Calculated properties

| crystal | symmetry | system | functional | remark | quadrupole coupling eQVzz/h of ⁹³Nb [MHz] |
|---|---|---|---|---|---|
| beta-Si3N4 | P63/m | Nb on Si's site, charge 0, spin 1/2, about Cs symmetry, nucleus: Nb with 5 N at 1.94 to 2.76 Å, part of the defect and with the most spin | PBEsol on HSE06 geometries | not checked against measurements | -61.2 |
| zinc-blende SiGe | F-43m | Nb on Si's site, an ordered alloy, charge -1, spin 1, about Td symmetry, nucleus: Nb with 4 Ge at 2.53 Å, part of the defect and with the most spin | DD-PBE0 on HSE06 geometries | not checked against measurements | 0.00 |